DFT results

r2SCAN gives VWC (P3m1) an imaginary dielectric function ε2 (interband only) at 3 eV of 20 and an imaginary dielectric function ε2 (interband only) at 5 eV of 12.

r2SCAN gives ScRu2Al (P4/mmm) an EFG tensor eigenvalue Vzz for Sc of 1.40 ×10²¹ V/m², an asymmetry parameter η of the Sc EFG tensor of 0.00, a magnitude of the Sc quadrupole coupling constant of 7.44 MHz, a frequency of the uppermost Sc NQR line of 1.59 MHz, an EFG tensor eigenvalue Vzz for Ru of 4.03 ×10²¹ V/m² and an asymmetry parameter η of the Ru EFG tensor of 0.99.

r2SCAN+rVV10 predicts that Sr3ScAs3 (Pnma) has a me* of 1.30 mₑ.

r2SCAN gives Pd3GeSe (Pmc2_1) a reflectance (λ = 450 nm) of 54 %, a reflectance (λ = 550 nm) of 51 %, a reflectance (λ = 633 nm) of 52 % and a reflectance (λ = 650 nm) of 52 %.

r2SCAN + SOC predicts that BaSrGeS4 (P2_1/m) has a valence-band spin splitting of 0.00 meV, a linear-in-k valence-band spin-splitting parameter of 0.00 eV Å, an energy separation of the spin-split conduction bands of 0.00 meV and a spin-splitting coefficient αCB of 0.00 eV Å.

r2SCAN predicts that Li4SmDy3S8 (R-3m) has a conduction-band density-of-states effective mass of 0.98 mₑ, an effective density of states at the conduction band edge at room temperature of 2.4e+19 cm⁻³, a gap to the next-higher conduction band of 0.00 eV, a hole eff. mass of 0.96 mₑ, a mh* (DOS) of 2.7 mₑ and a NV (300 K) of 1.1e+20 cm⁻³.

r2SCAN+U predicts that ludwigite Ni5SnO4(BO3)2 has a B–O nearest-neighbor distance of 1.37 Å, a Ni–O nearest-neighbor distance of 1.96 Å and a Sn–O nearest-neighbor distance of 2.01 Å.

r2SCAN predicts that Zr3Cu3Zn8 (Immm) has a real part of the dielectric function at 633 nm of -3.3 and an imaginary permittivity ε″ at 633 nm of 16.